DFT results

According to LDA (VWN), a (110)-oriented MgAg₂Cd surface (Fm3̄m) (9.3 Å thick) (remark: doubtful) has a density of states within about 0.2 eV of the Fermi level of 0.370 states/eV per atom. At the PBE level, a (112̄0)-oriented w-BN surface (P6₃mc) (10.2 Å thick) shows a computed band gap of 4.03 eV. In experiments on bulk BN (hexagonal, P63/mmc), the band gap is 6.4 eV (approximate). According to PBEsol, BiNbO₄ (I4₁/amd) has an elastic Debye temperature of 306.9 K. According to r2SCAN, a sheet of 1T-HfSe₂ (number of layers: 5) has an ionization energy of 5.77 eV. At the MACE-MPA-0+D3(BJ) (machine-learned potential) level, LaYTaNbO₈ (C2) shows a shear modulus (Hill average) of 61.59 GPa, a Young's modulus (Hill average) of 161.0 GPa, a highest zone-centre vibration of the computed cell of 776.5 cm⁻¹ and an energy of mixing from LaYNb2O8 and LaYTa2O8 in the C2 structure of 0.250 meV/atom. According to LDA, a sheet of Mo4S5SeTe2 (Cm) (1 layer) (remark: doubtful) has an ionization energy of 5.18 eV. According to MACE-MPA-0 (machine-learned potential), YScInN3 (Imm2) has an energy of formation of -1.11 eV/atom. At the PBEsol level, AgCuNiSn (F-43m) shows an elastic constant C44 of 71.13 GPa.